Simulation summary

1. Al3Ag in Pm-3m, neutral Ag vacancy, 32-atom cell: PBE+D3(BJ) (remark: doubtful) electronic DOS in a window of about ±0.4 eV centered on the Fermi energy 0.391 states/eV per atom
2. TaNb3N4 in P-6m2: DFT (PBE) electronic DOS in a window of about ±0.4 eV centered on the Fermi energy 0.110 states/eV per atom
3. Nb6Si2CN3 in Amm2: optB88-vdW electronic DOS in a window of about ±0.4 eV centered on the Fermi energy 0.496 states/eV per atom
4. Ag2VAlO4 in P-3m1: DFT (PBE) electronic DOS in a window of about ±0.4 eV centered on the Fermi energy 0.300 states/eV per atom, spin polarisation in the vicinity of the Fermi level 70.59 %, max. atomic spin moment m_s 1.637 μ_B
5. Li2MgAg3 in P-3m1: DFT (PBE) electronic DOS in a window of about ±0.4 eV centered on the Fermi energy 0.316 states/eV per atom, frequency of the highest optical mode at Γ in the computed cell 332.5 cm-1, direction-averaged Drude plasma frequency 7.277 eV, ab-plane unscreened plasma frequency 7.349 eV, c-axis Drude plasma frequency 7.132 eV, orientationally averaged ρλ figure of merit 9.835 10⁻¹⁶ Ω m²
6. GeSi9C2 in P1, neutral missing Si atom (VSi) (site 9 of 9), 24 atoms/cell: r2SCAN+SOC electronic DOS in a window of about ±0.4 eV centered on the Fermi energy 0.203 states/eV per atom
7. Ni5Pd3Ag2Cu2In4 in Cm: AM05 electronic DOS in a window of about ±0.4 eV centered on the Fermi energy 0.547 states/eV per atom
8. CoNiAl2 in P4/mmm: DFT (PBEsol) electronic DOS in a window of about ±0.4 eV centered on the Fermi energy 0.553 states/eV per atom, spin polarisation in the vicinity of the Fermi level 0.82 %, G_VRH 71.89 GPa, Young's modulus E in the Hill approximation 190.0 GPa, ΔE_mix vs. Pm-3m CoAl and Pm-3m NiAl 20.14 meV per atom, ν (Hill average) 0.322
9. Sn2Cu5Te7 in C2: r2SCAN meta-GGA electronic DOS in a window of about ±0.4 eV centered on the Fermi energy 0.252 states/eV per atom
10. PtTe in R-3m, Pt-site In (InPt), substituted fraction x = 1/14: DFT (PBEsol) electronic DOS in a window of about ±0.4 eV centered on the Fermi energy 0.459 states/eV per atom
11. HfZrTiN3 in P3m1: MS2 electronic DOS in a window of about ±0.4 eV centered on the Fermi energy 0.335 states/eV per atom
12. P-Ti3AlC, neutral missing C atom (VC), 40 atoms/cell: r2SCAN meta-GGA electronic DOS in a window of about ±0.4 eV centered on the Fermi energy 0.700 states/eV per atom
13. NiAsSe in P213, Se-site P (PSe), substituted fraction x = 1/8: DFT (PBE) electronic DOS in a window of about ±0.4 eV centered on the Fermi energy 0.487 states/eV per atom
14. molybdenum(IV) telluride, 2D sheet: revPBE electronic DOS in a window of about ±0.4 eV centered on the Fermi energy 0.290 states/eV per atom
15. Hf6ZrTiN8 in Cm: vdW-DF-cx electronic DOS in a window of about ±0.4 eV centered on the Fermi energy 0.278 states/eV per atom
16. D023 zirconium trialuminide in I4/mmm: r2SCAN meta-GGA electronic DOS in a window of about ±0.4 eV centered on the Fermi energy 0.242 states/eV per atom
17. L12-ordered NiPt3: r2SCAN+rVV10 electronic DOS in a window of about ±0.4 eV centered on the Fermi energy 1.208 states/eV per atom, spin polarisation in the vicinity of the Fermi level -42.68 %, max. atomic spin moment m_s 1.036 μ_B
18. Ni2Pd2GeSi3 in Pm: DFT-LDA electronic DOS in a window of about ±0.4 eV centered on the Fermi energy 0.292 states/eV per atom
19. SnSi3Ge4 in P3m1, Ga substituting for Sn, 1 in 4: DFT (PBEsol) electronic DOS in a window of about ±0.4 eV centered on the Fermi energy 0.095 states/eV per atom
20. CrTiS4 in Cmmm, neutral missing Ti atom (VTi), 24 atoms/cell: revPBE electronic DOS in a window of about ±0.4 eV centered on the Fermi energy 0.600 states/eV per atom, spin polarisation in the vicinity of the Fermi level 52.01 %, cell spin magnetic moment 5.17 μ_B, max. atomic spin moment m_s 2.117 μ_B
21. RuIrO4 in P-421m, neutral missing O atom (VO) (next to 1 Ir and 2 Ru), 24 atoms/cell: r2SCAN meta-GGA electronic DOS in a window of about ±0.4 eV centered on the Fermi energy 0.535 states/eV per atom
22. NaCl-type indium monophosphide: DFT-LDA (remark: doubtful) electronic DOS in a window of about ±0.4 eV centered on the Fermi energy 0.496 states/eV per atom
23. magnesium diboride in Cmmm: DFT (PBEsol) electronic DOS in a window of about ±0.4 eV centered on the Fermi energy 0.226 states/eV per atom
24. metallic silver: DFT (PBEsol) electronic DOS in a window of about ±0.4 eV centered on the Fermi energy 0.277 states/eV per atom, direction-averaged Drude plasma frequency 9.228 eV, orientationally averaged ρλ figure of merit 8.320 10⁻¹⁶ Ω m² [measured: plasma energy = 9.1 eV (300 K, infrared Drude fit)]
25. TaWO4 in Cmmm, O-site Cl (ClO) (next to 1 Ta and 2 W), 12.5% Cl doping: DFT (PBE) (remark: doubtful: the cells may differ in a second way, such as a distortion that only some of them made, so their differences needn't come from the stated change) electronic DOS in a window of about ±0.4 eV centered on the Fermi energy 0.361 states/eV per atom
26. A15 triniobium germanide in Pm-3n, Ge-site Ga (GaGe), 12.5% Ga doping: optB88-vdW electronic DOS in a window of about ±0.4 eV centered on the Fermi energy 1.118 states/eV per atom
27. Ga4C in R-3m: r2SCAN meta-GGA electronic DOS in a window of about ±0.4 eV centered on the Fermi energy 0.260 states/eV per atom
28. Ti2SiGe in Cmmm, Nb substituting for Ti, 25% Nb: DFT (PBEsol) electronic DOS in a window of about ±0.4 eV centered on the Fermi energy 0.597 states/eV per atom
29. Ti3Ta3Al2C4 in P3m1: r2SCAN meta-GGA electronic DOS in a window of about ±0.4 eV centered on the Fermi energy 0.329 states/eV per atom
30. Ge3Si3C2 in Pmm2: PBEsol+D3(BJ) (remark: doubtful: the average over energy may be far from the value at the Fermi level itself, and can even change the other way) electronic DOS in a window of about ±0.4 eV centered on the Fermi energy 0.166 states/eV per atom
31. AuCu3Sn4 in P-3m1: r2SCAN+rVV10 electronic DOS in a window of about ±0.4 eV centered on the Fermi energy 0.293 states/eV per atom
32. Hf3CN2 in C2/m: DFT (PBEsol) electronic DOS in a window of about ±0.4 eV centered on the Fermi energy 0.241 states/eV per atom